1. scheelite-type NaO4I (I41/a), +1% biaxial strain in the (001) plane: LDA energy relative to the unstrained cell 0.750 meV/atom, mean in-plane stress, positive in tension 0.891 GPa
2. AgF2 (Immm), +1.5% biaxial strain in the (010) plane: r2SCAN+D3(BJ) (remark: doubtful) energy relative to the unstrained cell 2.372 meV/atom
3. ordered Ge0.875Si0.125 (P-4m2, tetragonal), (001) in-plane biaxial strain of -2.4%, no out-of-plane cell relaxation: r2SCAN energy relative to the unstrained cell 16.27 meV/atom, mean in-plane stress, positive in tension -4.841 GPa
4. Y3ZrRh4 (P4/mmm, tetragonal), ε_biax = -2% in the (001) plane: PBEsol (remark: doubtful) energy relative to the unstrained cell 10.74 meV/atom